r²SCAN on HSE06 geometries gives lithium substituting for magnesium paired with nitrogen substituting for oxygen in magnesia (MgO) in Fm-3m, no. 225 (charge 0, spin 1, about C2v symmetry, nucleus: Mg with 5 O at 2.00 to 2.09 Å and 1 N at 2.25 Å, 2.25 Å from the atom with the most spin) (remark: the isotropic part lacks core polarization) an A_iso(²⁵Mg) of 0.69 MHz and an anisotropic ²⁵Mg hyperfine coupling constant b (A∥ = a + 2b) of -0.79 MHz.